Calculated properties

* Al4CuRu (I422, no. 97): PET-OMAD-S (machine-learned potential) (remark: without LO-TO splitting) top zone-centre optical mode 364 cm-1
* NaCl-type BaSe: PBE aggregate compressional wave velocity VP 3.632 km/s, polycrystalline transverse sound velocity 2.087 km/s, Debye temperature derived from elastic moduli 207.3 K
* antifluorite Na2Te, -2.4% biaxial (001) strain at constant perpendicular cell length: PET-OMat-S (machine-learned potential) total energy per atom referenced to zero strain 5.489 meV atom⁻¹, mean biaxial stress (tension positive) -1.178 GPa
* NbTiC2 (R-3m, no. 166): MS2 N(E) within ~0.2 eV of EF 0.307 states/eV per atom, avg. Fermi velocity vF 6.438 10⁵ m/s